cubic NiRhP (space group F-43m) | HSE06 hybrid DFT (remark: doubtful: it includes the strain energy of another functional's geometry) | ΔEf: -0.7 eV per atom
monoclinic Zn2Si2P2SbAs (space group C2) | PET-OMAD-S+D3(BJ) (machine-learned potential) | Voigt–Reuss–Hill shear modulus: 42.37 GPa | Hill-averaged Young's modulus: 108.0 GPa | ω_max(Γ) of the simulation cell: 457.3 cm⁻¹ | enthalpy of mixing ΔH_mix from the I212121 end members ZnSiPAs and ZnSiPSb: 3.429 meV/atom | Poisson's ratio νH in the Hill approximation: 0.275 | vL (polycrystal): 5.510 km/s